Simulation summary

polar orthorhombic (Pca21) ZrO2 with Ca on 3.12% of the cation sites and compensating vacancies on 1.56% of the O sites, clamped to the polar phase's (111) plane at 0% biaxial strain, in its own lowest orientation, one quasi-random Zr31CaO63 cell
functional: r²SCAN+rVV10
remark: not checked against measurements
total energy relative to the ferroelectric orthorhombic (Pca2_1) film: 0.0 meV per formula unit

Ti-doped antipolar orthorhombic Pbca HfO2 with 6.25% of the cation sites occupied by Ti, clamped to the polar phase's (001) plane at -1% biaxial strain, in its own lowest orientation, one quasi-random Hf30Ti2O64 cell
functional: r²SCAN+rVV10
remark: not checked against measurements
total energy relative to the ferroelectric orthorhombic (Pca2_1) film: -23.7 meV per formula unit